compound & system & method & ¹⁴N isotropic hyperfine coupling constant [MHz] & ¹⁴N dipolar HFCC A_dip (A∥ = A_iso + 2A_dip) [MHz] & integrated spin magnetization in the atom's Voronoi volume [electrons] \\
\hline
aluminum nitride (AlN) & Y–Y complex (Y_Al–Y_Al), charge -1, spin 1/2, about Cs symmetry, nucleus: N with 4 Al at 1.87 to 1.94 Å, 3.64 Å from the atom with the most spin & DD-PBE0 on HSE06 geometries & 21.5 & 1.02 & 0.045 \\